Simulation summary

a-InGaZnO$_{4}$ model prepared by cooling at 3 K/ps, O atom (bonded to 2 Ga and 2 Zn; 3.50 Å from the defect) at interstitial H (charge -1; as H on metal; nearest metals Zn at 1.6 Å, Zn at 1.8 Å, Ga at 3.0 Å, Zn at 3.4 Å and Zn at 3.4 Å) / HSE06 on r2SCAN geometries (remark: such values missed their lab check; a learned potential made the glass; usually not the lowest form at this charge; includes a lasting rearrangement of the glass; the sign means little, as η is near 1) / ¹⁷O quadrupole coupling constant (C_Q): 3.28 MHz